* Zr$_{2}$TiSnTe$_{8}$ (P2/m): rVV10 mean density of states in a window of roughly ±0.4 eV centred on E$_{F}$ 0.489 states/eV per atom
* BaSrAl$_{4}$O$_{8}$ (Imm2), neutral oxygen self-interstitial ($\mathrm{O_{i}}$), pure-element reservoirs, 28-atom supercell: PBEsol formation energy 1.14 eV
* epsilon1-copper germanide (Pmmn), (001) surface, 9.0 Å thick film: vdW-DF3-opt1 mean density of states in a window of roughly ±0.2 eV centred on E$_{F}$ 0.321 states/eV per atom
* Y$_{5}$Co$_{2}$Pt (Fmmm), zinc substitutional on cobalt (ZnCo), site fraction 1/8: r2SCAN mean density of states in a window of roughly ±0.4 eV centred on E$_{F}$ 0.912 states/eV per atom
* Ge4Si5C3 (P3m1), neutral C vacancy (site 2 of 3), 36-atom cell: HSE06 mean density of states in a window of roughly ±0.4 eV centred on E$_{F}$ 0.190 states/eV per atom
* PdCuF$_{6}$ (R$\bar{3}$), nickel substitutional on copper (NiCu), site fraction 1/4: r2SCAN mean density of states in a window of roughly ±0.4 eV centred on E$_{F}$ 0.224 states/eV per atom, spin polarization P close to the Fermi level -99.80 %, net spin magnetization integrated over the cell 5 μB, maximum atom-resolved spin moment 1.716 μB
* Ag$_{2}$CdSnSe$_{4}$ (Pm), indium substitutional on cadmium (InCd), site fraction 1/4: PBEsol substitution energy E$_{sub}$ -0.40 eV
* Nb$_{3}$Ru$_{7}$Ir$_{2}$ (P$\bar{4}$m2), neutral ruthenium vacancy (VRu) (site 4 of 4), supercell of 48 atoms: HSE12s mean density of states in a window of roughly ±0.4 eV centred on E$_{F}$ 0.790 states/eV per atom
* purple plague (AuAl$_{2}$), gallium substitutional on gold (GaAu), 12.5% Ga doping: r2SCAN unit-cell edge length a 6.009 Å, average distance from the impurity site to the 8 nearest atoms 2.645 Å, relative variation of the volume per atom -0.098 %
* SnGe$_{2}$Se$_{2}$Te (Cmc2$_{1}$): vdW-DF2 electron band mass 0.30 m_e
* TaNbAs$_{2}$ (Pc): HSE06 formation energy -0.80 eV per atom
* Ti$_{2}$Nb$_{2}$C$_{3}$ (C2/m), (001) surface, 5.3 Å thick film: r2SCAN WF 3.51 eV
* Pt4Zn3Ga (C2/m), Tl substituting for Ga, 1 in 4: r2SCAN unit-cell edge length a 5.716 Å, cell parameter along the b axis 5.707 Å, lattice parameter c 7.684 Å, average distance from the impurity site to the 12 nearest atoms 2.812 Å, relative variation of the volume per atom 1.901 %
* La$_{3}$CuSnS$_{7}$ (P6$_{3}$), arsenic substitutional on sulfur (AsS) (site 3 of 3), site fraction 1/28: r2SCAN+D3(BJ)-ATM net spin magnetization integrated over the cell 1 μB, maximum atom-resolved spin moment 0.268 μB
* K5PdO2Br (P4/mmm), Cs substituting for K (10-fold site), 1 in 20: r2SCAN substitution energy E$_{sub}$ 0.14 eV
* rutile titanium dioxide: revTPSS hole conductivity effective mass (directional harmonic mean) 2.882 m_e; vs expt.: TiO2 (anatase, I41/amd): hole mass 0.8 m_e
* Sc$_{4}$InC$_{2}$S (P$\bar{6}$m2), neutral interstitial nitrogen atom ($\mathrm{N_{i}}$), pure-element reservoirs, 32-atom supercell: vdW-DF-C09 (remark: doubtful: it includes the strain energy of another functional's geometry) formation energy -1.19 eV
* Al$_{2}$TeSe$_{4}$ (I4/m), (100) surface, 11.2 Å thick film: HSE06 ionization energy 6.42 eV
* MgYSc$_{4}$ (P4/mmm): r2SCAN mean density of states in a window of roughly ±0.4 eV centred on E$_{F}$ 1.512 states/eV per atom
* Zr$_{2}$TiN (P6$_{3}$/mmc), (11$\bar{2}$0) surface, 6.3 Å thick film: r2SCAN mean density of states in a window of roughly ±0.2 eV centred on E$_{F}$ 1.106 states/eV per atom
* CaPdSn$_{2}$ (Cmcm): PBEsol mean density of states in a window of roughly ±0.4 eV centred on E$_{F}$ 0.356 states/eV per atom
* calcium metatantalate (CaTa$_{2}$O$_{6}$) (C2/m), neutral antisite tantalum on the calcium sublattice (TaCa), pure-element reservoirs, 36-atom supercell: MACE-MPA-0 (machine-learned potential) formation energy 4.26 eV
* Nb$_{4}$VC$_{2}$N$_{3}$ (Amm2), neutral vanadium vacancy ($\mathrm{Vac_{V}}$), pure-element reservoirs, 50-atom supercell: PBEsol formation energy 4.90 eV
* Sr$_{2}$PdAg (P2$_{1}$/m), neutral interstitial oxygen atom ($\mathrm{O_{i}}$), supercell of 32 atoms: HSE06 mean density of states in a window of roughly ±0.4 eV centred on E$_{F}$ 0.372 states/eV per atom
* Ca$_{2}$PdZn$_{4}$Si$_{3}$ (P$\bar{4}$m2): MS-B86bl mean density of states in a window of roughly ±0.4 eV centred on E$_{F}$ 0.307 states/eV per atom
* Y2ZnAl (Fm-3m), (110) surface, 10.0 Å film: PBEsol mean density of states in a window of roughly ±0.2 eV centred on E$_{F}$ 0.904 states/eV per atom
* In3Ga5Sb8 (P-4m2), neutral In vacancy (site 2 of 2), 32-atom cell, from the pure elements: SevenNet-0 (machine-learned potential) formation energy 1.21 eV
* Nb$_{4}$MoS$_{10}$ (R3m), neutral sulfur vacancy (VS) (site 5 of 10), supercell of 45 atoms: rev-vdW-DF2 mean density of states in a window of roughly ±0.4 eV centred on E$_{F}$ 0.548 states/eV per atom
* PbMn$_{2}$Cl$_{6}$ (P$\bar{3}$1m): PBEsol V/N 24.7 A^3/atom
* Sc$_{5}$AgSe$_{4}$S$_{4}$ (Imm2): N12 computed electronic band gap 1.29 eV
* La$_{2}$NiZnO$_{6}$ (R$\bar{3}$), (11$\bar{2}$0) surface, 11.0 Å thick film: LDA (remark: doubtful: it includes the strain energy of another functional's geometry) specific surface energy 1.43 J m-2
* NpSeO$_{5}$ (P2$_{1}$/m): MACE-MPA-0+D3(BJ) (machine-learned potential) formation energy -2.02 eV per atom